Calculated properties

polar orthorhombic (Pca21) Hf0.25Zr0.75O2 with Y on 12.5% of the cation sites and compensating vacancies on 3.12% of the O sites, stress-free, one quasi-random Zr21Hf7Y4O62 cell, lowest unconstrained path found for polarization reversal in 32 formula units
functional: DFT-LDA
remark: not checked against measurements; a more distorted form of the stress-free polar phase is lower
switching barrier: 4.1 meV per formula unit

OH-terminated α-cristobalite SiO2(101), 4.9 single SiOH/nm², reaction O-Fe(C5H5)* + H2O + H2O → O-Fe(OH)* + CpH + H2O (co-reactant's ligand exchange; following O-H* + FeCp2 → O-Fe(C5H5)* + CpH; the grafted Fe is bonded to one O and one OH of the surface), 1.63 nm² cell
functional: transition-state theory on ωB97M-V//r2SCAN+rVV10
remark: r2SCAN+rVV10 missed its lab check on barriers; the products lie above the transition state
log10 of the rate constant of crossing the barrier in s⁻¹ (from the adsorbed state, 100 °C): -6.7
log10 of the rate constant of crossing the barrier in s⁻¹ (from the adsorbed state, 200 °C): -2.8
log10 of the rate constant of crossing the barrier in s⁻¹ (from the adsorbed state, 300 °C): -0.2
log10 of the rate constant of crossing the barrier in s⁻¹ (from the adsorbed state, 400 °C): 1.6

a free-standing (101) film of 8 cation layers cut from polar orthorhombic (Pca21) HfO2, polar axis c, with 1 × (O added as a peroxide) on each face per 36 Å² cell
functional: one-shot HSE06 on r2SCAN+rVV10 orbitals and geometries
remark: not checked against measurements; it may have no barrier to the lower form; only metastable; the k-mesh can miss a band edge
ionisation energy (polarization's positive face): 4.85 eV
electron affinity (polarization's positive face): 1.58 eV

otherwise clean InAs(111)B-2×2, reaction CH3* → CH3(g) (desorption of a radical) at a surface As adatom, a neighbouring As bears nothing, 1.92 nm² cell
functional: r2SCAN+rVV10
length of the As-C bond before it breaks: 1.99 Å

a-GeS2, reaction S-S + H2 → S-H + H-S of one molecule with one S-S bond, mean over 2 typical bonds
functional: r2SCAN+rVV10
remark: barely checked against measurements; a learned potential made the glass; probably about 0.2 eV too low, to judge by coupled cluster on molecules; many such bonds gave no path; at some sites it includes a lasting rearrangement of the glass
transition-state energy (relative to the free gas and the empty glass): 2.06 eV

elementary step MoBr4(ads) + Si(ads) → MoBr3(ads) + SiBr(ads) on Si-terminated hexagonal MoSi2(10-11)
functional: harmonic transition-state theory on RPBE//rev-vdW-DF2
remark: the surface itself rearranges; a much lower path may exist; further bonds break past the saddle
log10 of the forward rate constant in s⁻¹ (200 °C, per site at unit coverages): -0.8
log10 of the forward rate constant in s⁻¹ (300 °C, per site at unit coverages): 1.6
log10 of the forward rate constant in s⁻¹ (400 °C, per site at unit coverages): 3.3
log10 of the backward rate constant in s⁻¹ (300 °C, per site at unit coverages): -3.2

amorphous In-Ga oxide (In:Ga = 1:1), Ga atom (bonded to 4 O at 1.83 to 1.92 Å) (the higher in coupling of 2 such), defect-free, quenched sample 7
functional: r2SCAN with semicore states
remark: such values missed their lab check; a learned potential made the glass; the sign means little, as η is near 1
quadrupole coupling C_Q of ⁷¹Ga: 18.1 MHz

*Ir(CH2CHCH2)3 → *Ir(CH2CHCH2)2(CH2CCH2) + *H on CO*-precovered Ir(111), 5.6 CO* nm⁻², 1.61 nm² cell
functional: harmonic transition-state theory on rev-vdW-DF2
remark: this method missed its lab check on clean surfaces' barriers; the barrier may be too low, as DFT didn't follow the whole path; may be too fast, as any rise to the separated fragments isn't counted
log10 of the forward rate constant in s⁻¹ (200 °C): 8.0
log10 of the forward rate constant in s⁻¹ (300 °C): 8.9
log10 of the forward rate constant in s⁻¹ (400 °C): 9.5

amorphous In-Zn oxide (In:Zn = 1:5), O atom (bonded to 3 Zn at 1.88 to 1.94 Å), defect-free, quenched sample 6
functional: LAK on r2SCAN geometries
remark: such values missed their lab check; a learned potential made the glass; the sign means little, as η is near 1
quadrupole coupling C_Q of ¹⁷O: -2.54 MHz

Si2N2O (space group Cmc21), Al-P pair (Al_Si–P_Si), charge -1, spin 1/2, about C1 symmetry, nucleus: Si with 1 O at 1.62 Å and 3 N at 1.70 to 1.72 Å, 3.03 Å from the atom with the most spin
functional: DD-PBE0 on HSE06 geometries
remark: this charge is never the stable one; the isotropic part lacks core polarization
isotropic ²⁹Si hyperfine coupling a: 8.34 MHz
axial ²⁹Si hyperfine coupling b (A∥ = a + 2b): -1.49 MHz

reaction Cu(CH3CH(CH2)CH3)* → Cu(CH3C(CH2)CH3)* + H* on Al/Cu-terminated η2-CuAl(001) (axes b < c < a)
functional: harmonic transition-state theory on rev-vdW-DF2
remark: this method missed its lab check on barriers; the barrier may be too low, as DFT didn't follow the whole path
log10 of the forward rate constant in s⁻¹ (200 °C): 5.6
log10 of the forward rate constant in s⁻¹ (300 °C): 7.0
log10 of the forward rate constant in s⁻¹ (400 °C): 7.9
log10 of the backward rate constant in s⁻¹ (300 °C, per site at unit coverages): 8.8

one Sr adatom on free-standing monolayer 1H-MoS2 with a 21.8° pentagon/heptagon tilt grain boundary (Mo-Mo bonded), where it lands
functional: r2SCAN+rVV10
Bader charge of Sr: 1.56 e
Hirshfeld moment of Sr: 0.00 μB
net spin moment: 0.0 μB
shortest Sr-S distance: 2.83 Å
shortest Sr-Mo distance: 3.33 Å